Calculated properties

Task: estimate the RPBE result for a single Cu adatom on Cu(111) with Zn in a quarter of its top layer (remark: not checked against measurements; the added element's arrangement is assumed).
Answer: hopping diffusion barrier in the easiest direction 0.185 eV